Simulation summary

La at an Ta site in a-Ta36Si14N50, mean of the per-site values / RPBE on r2SCAN geometries (remark: not checked against measurements; a learned potential made the glass; only 1 site gave a value) / ΔE_sub, reference: bulk La, bulk Ta -0.90 eV
a-Al2O3 slab with 7.2 surface OH per nm², reaction O-H* + Mo(PhEt)2 → O-Mo(PhEt)(PhEt·H)* (Mo(PhEt)2 = bis(ethylbenzene)molybdenum) at a full inhibitor layer of ethanol (bound by EtOH + OH* → C2H5O* + H2O; 5.4 per nm²), less one molecule per cell,, simulation cell cross-section 1.11 nm² / r2SCAN+rVV10 (remark: a spectator ligand has slipped on or left its metal; an unconfirmed saddle; one patch of a glass that a learned potential made; the slab has a lower form) / Bader atomic charge of the O atom taking part in the reaction, at the transition state -1.49 e / Bader atomic charge of the H atom taking part in the reaction, at the transition state 0.13 e / Bader atomic charge of the Mo atom taking part in the reaction, at the transition state 1.21 e / Bader atomic charge of the C atom taking part in the reaction, at the transition state -0.11 e